First-principles data

## orthorhombic IrNiSc (space group Imma, #74)
r2SCAN meta-GGA results
interband part of Im ε(ω) at a photon energy of 0.5 eV: 83
interband part of Im ε(ω) at a photon energy of 0.75 eV: 54
interband part of Im ε(ω) at a photon energy of 1 eV: 45
interband part of Im ε(ω) at a photon energy of 1.25 eV: 40
interband part of Im ε(ω) at a photon energy of 1.5 eV: 40
interband part of Im ε(ω) at a photon energy of 2 eV: 31

## La2Au3Zn6 (space group P-62m)
r2SCAN meta-GGA results
interband part of Im ε(ω) at a photon energy of 3 eV: 11
interband part of Im ε(ω) at a photon energy of 5 eV: 5.6